Simulation summary

| formula | symmetry | case | method | result |
|---|---|---|---|---|
| CrB-type YGe | - | - | LDA | mean density of states in a window of roughly ±0.2 eV centred on E_F 0.487 states/eV per atom; mean magnitude of the group velocity on the Fermi surface 4.634 10⁵ m/s |
| Ta2NbAsP2 | Amm2 | -2% uniaxial strain along [001] | LDA | mean density of states in a window of roughly ±0.2 eV centred on E_F 0.162 states/eV per atom; E_strain 4.431 meV/atom; uniaxial stress (+ tensile, − compressive) -4.468 GPa |
| LuCoIrGe2 | I-4m2 | - | HISS | mean density of states in a window of roughly ±0.2 eV centred on E_F 0.198 states/eV per atom |
| SrNi2Zn3 | #191 | - | LAK | mean density of states in a window of roughly ±0.2 eV centred on E_F 0.529 states/eV per atom |